DFT results

Y4CuZn2Ga (space group R-3m), (11-20)-oriented surface, film thickness 7.4 Å by DFT (PBEsol) -> density of states within about 0.2 eV of the Fermi level 0.871 states/eV per atom
InWO4F (space group C2/m), N_{O} (site 1 of 3), substituted fraction x = 1/16 by hybrid DFT (HSE06) -> calculated widest gap near the Fermi level 2.907 eV, calculated gap between filled and empty levels 2.228 eV, net spin moment of the cell 1 μB, largest spin moment on one atom 0.642 μB
TiPtAuCu (space group I-4m2), (100) surface, 5.8 Å film by PET-MAD-S 1.6 (machine-learned potential) -> surface energy 1.88 J/m2
Sr2MgIr3Sb4 (space group P-4m2), neutral Sb_{Ir} (4-fold site), 30 atoms per supercell by DFT (r2SCAN) -> density of states within about 0.4 eV of the Fermi level 0.371 states/eV per atom
Ag5F3Br2 (space group C2/m), (100)-oriented surface, film thickness 15.4 Å by DFT (PBEsol) -> work function 5.51 eV
Fe4Co2SiGe (space group P-4m2) by hybrid DFT (HSE06) -> magnetic moment 1.67 μB/atom
BaCaAg2Zn2 (space group P-3m1), (11-20)-oriented surface, film thickness 4.7 Å by r2SCAN+SOC -> work function 3.16 eV
MgSc2Si2 (space group P4/mbm), Nb_{Sc}, substituted fraction x = 1/12 by mBEEF -> density of states within about 0.4 eV of the Fermi level 0.343 states/eV per atom
Ca3Pd4Sn2 (space group C2/m), Si_{Sn}, substituted fraction x = 1/8 by hybrid DFT (HSE06) (remark: doubtful: it includes the strain energy of another functional's geometry) -> substitution energy 0.22 eV
Au2Ag3In2 (space group C2/m), (001)-oriented surface, film thickness 13.1 Å by WC (remark: doubtful) -> density of states within about 0.2 eV of the Fermi level 0.389 states/eV per atom
HfTiMo2N4 (space group C2/m), (010)-oriented surface, film thickness 7.2 Å by DFT (PBEsol) -> surface energy 2.60 J/m2
LaCN2F (space group P21/m) by PET-MAD-S 1.6 (machine-learned potential) -> formation energy -1.93 eV/atom